Q: What does RPBE give for a neutral Ge interstitial in GeSn7 (P-43m) (32-atom cell)?
A: The electronic density of states near the Fermi level (within about 0.4 eV) is 0.235 states/eV per atom.

Q: What does GGA-PBE give for the (001) surface plane of monoclinic PtPdSe2S2 (P21/c, No. 14) (11.2 Å thick film) (remark: doubtful: it includes the strain energy of another functional's geometry)?
A: The surface energy σ is 0.63 J m-2.